Computed values

Rb4Hg2O (C2/m); PBEsol; atomic volume: 38 A^3/atom
monoclinic Ti4S6TeSe (Cm); rev-vdW-DF2; atomic volume: 20 A^3/atom
triclinic SbPS (P1); HSE06+D3; atomic volume: 27 A^3/atom
rhombohedral PtPdNi2 (R-3m); EAM (force field); atomic volume: 13 A^3/atom
monoclinic KNaCdPbS4 (C2); PET-OMAD-S (machine-learned potential); atomic volume: 27 A^3/atom
tetragonal Sc4Rh8TlInAl2 (I4/mmm); BEEF-vdW; atomic volume: 16 A^3/atom
monoclinic YAl3O6 (C2/c); r²SCAN+D3(BJ)-ATM; atomic volume: 11 A^3/atom
tetragonal HfTiMoPd (P4mm); PET-OMAD-S (machine-learned potential); atomic volume: 17 A^3/atom